{"formula": "monoclinic HfO₂", "case": "Mn_Hf center, net spin moment: 4 μB for charge +1, 3 μB for charge 0", "xc": "r²SCAN", "remark": "the spin is unsure; one charge would lose its carrier to a band; such energies were too low in their lab check", "vertical emission energy for radiative electron capture at charge state +1 [eV]": 3.73}